First-principles data

With PET-OMat-S (machine-learned potential), we obtain for Zr₃TiBi₂As₂ in #156 (using the Zr₃TiBi₂P₂ cell parameters) a frequency of the lowest Γ-point optical mode (negative values denote imaginary frequencies) of 71.10 cm-1.
With HSE12s, we obtain for BaTa2S6 in P-31m a frequency of the lowest Γ-point optical mode (negative values denote imaginary frequencies) of -50.65 cm-1.